Computed values

- NiSi2 (Fm-3m), dissolved La, chemical-potential range limited by precipitation of the pure elements or by vacancies forming spontaneously, without other compounds as competing phases: optB86b-vdW on r2SCAN geometries (remark: the same calculation in r2SCAN missed its lab check; this route is in doubt) equilibrium activation energy of diffusion by Si vacancies, from its most stable site (Ni-rich) -0.88 eV, equilibrium activation energy of diffusion by Si vacancies, from its most stable site (Si-rich) -0.39 eV